Simulation summary

rev-vdW-DF2 on r2SCAN+rVV10 geometries run on amorphous InGaZnO4 network, one Ar atom, at one cell's bottleneck, in a ring of 1 Ga, 2 In, 2 Zn and 5 O atoms, centred 1.79 Å from the nearest atom of the undisturbed glass, closest contact Ar to In 2.54 Å (remark: not checked against measurements; a learned potential made the glass; bonds of the glass change; one of the path's saddles is unconfirmed, so the barrier may be too low; a lower path may be missing) finished: permeation barrier (highest point on the lowest-barrier path through the glass, relative to the free gas) = 4.26 eV, E_TS − E_min for diffusion (TS: highest point of the easiest path through the glass, min: lowest-energy site) = 2.75 eV
r2SCAN meta-GGA run on amorphous Ga-Zn oxide (Ga:Zn = 1:2), Zn atom (bonded to 4 O; 2.73 Å from the defect) at an O vacancy (charge +2; the missing O was bonded to 3 Zn; nearest metals Zn at 2.1 Å, Zn at 2.7 Å, Zn at 2.7 Å, Ga at 3.2 Å and Zn at 3.3 Å) (remark: not checked against measurements; a learned potential made the glass; includes a lasting rearrangement of the glass; without the cell's charged background, about 0.2 eV higher per unit of positive charge; with the core hole its sign may differ) finished: ΔE_B(Zn 1s, initial state) with respect to the pristine-film Zn average = 0.35 eV, Zn 1s binding energy shift without final-state effects, relative to the same atom in the absence of the defect = 0.10 eV
rev-vdW-DF2 run on the reaction WH2Cp2(g) → W(s) + 5/3 CHCCHCHCCH(g) + 8/3 H2(g) (remark: this method missed its lab check, putting depositions too far uphill) finished: ΔE_rxn (electronic) = 6.84 eV, ΔG at 200 °C with each gas at 1 bar = 3.58 eV, ΔG at 300 °C with each gas at 1 bar = 3.01 eV, ΔG at 400 °C with each gas at 1 bar = 2.43 eV
r2SCAN meta-GGA run on a Si dangling bond (backed by three O) near the interface of SiO2 on Si(001) (model 2), 2.6 Å into the amorphous SiO2 from interface 1, total charge 0, reaction: Si-H + H2S → Si-SH + H2 (remark: one path at one site in one model; not checked against measurements) finished: forward activation energy = 2.51 eV, back-reaction barrier, E_b,rev = 2.26 eV, ΔE_rxn = 0.25 eV
r2SCAN+rVV10 run on H/Si(110) at a coverage of one H on every top-layer Si atom, etch step (*Si)(*SiH)SiBr2 + Br2(g) → (*SiH)SiBr3 + *SiBr (Br2 breaking the Si-Si back bond; once the site has reacted with 1 HBr), cell area 1.25 nm² (remark: its k-points omit Γ, so the gap may be too wide; the group breaks off before the etchant binds) finished: calculated band gap of the thin slab at the transition state, including surface states = 0.83 eV
r2SCAN meta-GGA run on amorphous Ga-Zn oxide (Ga:Zn = 1:1), O atom (bonded to 2 Ga and 2 Zn; 3.28 Å from the defect) at an O vacancy holding one H (charge +1; as H on metal; the missing O was bonded to 2 Ga and 1 Zn; nearest metals Ga at 1.8 Å, Ga at 1.9 Å, Zn at 2.6 Å, Zn at 2.9 Å and Ga at 3.3 Å) (remark: such values missed their lab check; a learned potential made the glass) finished: C_Q(¹⁷O) = -2.48 MHz, EFG asymmetry parameter η = 0.60
r2SCAN+rVV10 on rescaled r2SCAN geometries run on TiSi2 [Cmcm], V_Si–I complex, lowest-energy Si site (remark: not checked against measurements; the lowest interstitial has a host atom off its site, which may take a high barrier to reach; the small cell strains the interstitial, raising its energy; includes the vacancy's move to another kind of site) finished: log10 of the vacancy concentration per host atom required to trap 50% of the I at 100 °C = -71.8, log10 of the vacancy concentration per host atom required to trap 50% of the I at 400 °C = -39.8, log10 of the vacancy concentration per host atom required to trap 50% of the I at 800 °C = -25.0
ωB97M-V//ωB97X-D3(BJ) run on gas-phase SiH2Cl2 activation by Ru(CH2CHCH2)2 through oxidative addition to yield Ru(CH2CHCH2)2(SiH2Cl)Cl (remark: this method missed its lab check on activation energies) finished: TS enthalpy at 298 K relative to separated reactants (singlet pathway, step 2 of 2) = -50.8 kJ/mol
r2SCAN molecular dynamics run on initially clean asymmetric-dimer Ge(100)-p(2×2) with Br added to a coverage of 6.3 × 10¹⁴ atoms/cm², recoil ejection of GeBr from the surface, single 7.012 eV recoil event, entire GeBr fragment knocked perpendicularly away from the surface, initially held by 3 Ge–Ge bonds with its Ge atom 2.18 Å lower than the highest atom, lateral cell area 1.28 nm², 0 K finished: kinetic energy of the GeBr centre-of-mass motion normal to the surface after 190.74 fs = 1.02 eV, kinetic energy of the GeBr centre-of-mass motion normal to the surface after 240.33 fs = 0.77 eV, kinetic energy of the GeBr centre-of-mass motion normal to the surface after 295.15 fs = 0.64 eV
HSE06 on r2SCAN geometries run on a-GaZnO (Ga:Zn = 2:1), O atom (bonded to 2 Ga and 2 Zn; 2.57 Å from the defect) at an O vacancy (charge 0; the missing O was bonded to 2 Ga and 1 Zn; nearest metals Zn at 1.3 Å, Ga at 1.6 Å, Ga at 2.8 Å, Ga at 3.2 Å and Ga at 3.5 Å) (remark: such values missed their lab check; a learned potential made the glass; includes a lasting rearrangement of the glass) finished: C_Q(¹⁷O) = 2.43 MHz
optB88-vdW//rev-vdW-DF2 run on AlH(CH3) adsorbed on I-precovered (5.7 nm⁻²) Al-terminated Al3Ta(110), supercell area of 1.4 nm² (remark: the same calculation in rev-vdW-DF2 missed its lab check on clean surfaces; the layer rearranges into a higher form than its reference, and a lower one may exist; an adsorbed state may be short-lived) finished: formation energy relative to Al(s) and CH4(g) = -0.29 eV, change in adsorption energy relative to the clean surface (positive = weaker binding) = -0.24 eV
harmonic transition-state theory on rev-vdW-DF2 run on splitting of an adsorbed H2 molecule into 2 H adatoms on I-precovered Ir(111), I coverage 5.8 nm⁻², supercell area of 1.03 nm² (remark: this method missed its lab check on clean surfaces' barriers; no saddle, as the path falls straight to the products) finished: log10 of the reverse rate constant in s⁻¹ at 300 °C, per site at unit coverages = 5.9, log10 γ (reaction probability per gas-phase collision with the surface, no blocking by the layer, 300 °C) = -1.0
PBEsol on r2SCAN geometries run on Ti5Si3 [P63/mcm], Ga migration by the interstitial mechanism (remark: not checked against measurements) finished: activation energy for migration in the [001] direction = 1.91 eV, upper bound on the barrier to 3D long-range migration, E_m = 4.56 eV, solution energy at the highest saddle point, relative to bulk Ga = 2.29 eV, E_int − E_min, with E_int for the true interstitial and E_min for the lowest-energy form, on a host site = 0.15 eV, E_m for the direct interstitial mechanism, solute never residing on a host site = 1.76 eV
r2SCAN+rVV10 run on t-Hf0.25Zr0.75O2:Ba (P42/nmc) with 6.25% Ba on the cation sublattice and 3.12% charge-compensating V_O on the O sublattice, zero external stress, random alloy modelled by one Zr23Hf7Ba2O62 SQS (remark: not checked against measurements; the tetragonal cell is distorted, and is tetragonal only on average) finished: calculated energy band gap (counting any defect levels) = 4.46 eV
GGA-PBEsol run on Ru5 on F-terminated α-Al2O3(0001) (bridging F density 15.3 nm⁻²), lowest-lying isomer found, unreacted with the support (remark: the same calculation in r2SCAN+rVV10 missed its lab check) finished: per-atom dissociation energy of the supported cluster into isolated adatoms = 4.00 eV, E_(N−1) + E_1 − E_N (adsorbed clusters and isolated adatom) = 5.43 eV, energy per atom relative to the bulk metal = 3.75 eV, mean adsorption energy per atom relative to free atoms (positive = exothermic) = 4.02 eV, splitting energy into 3-atom + 2-atom adsorbed clusters = 6.50 eV
binary-encounter-Bethe (BEB) theory on G0W0 levels//ωB97X-D3(BJ) run on gaseous AlHMe, name: hydrido(methyl)aluminium (remark: not checked against measurements) finished: electron-impact ionization rate constant (Maxwellian EEDF, T_e = 2 eV) = 5.7e-16 m³/s, electron-impact ionization rate constant (Maxwellian EEDF, T_e = 3 eV) = 3.3e-15 m³/s, electron-impact ionization rate constant (Maxwellian EEDF, T_e = 5 eV) = 1.6e-14 m³/s, electron-impact ionization rate constant (Maxwellian EEDF, T_e = 10 eV) = 6.7e-14 m³/s